Simulation summary

Al3RhZn2 in R-3m, at 10 GPa by DFT-r2SCAN → lattice constant a 5.061 Å, lattice constant c 11.55 Å, density 6.115 g/cm³, mean distance to the nearest neighbour 2.545 Å, mean distance from the Zn site to its 16 nearest neighbours 2.933 Å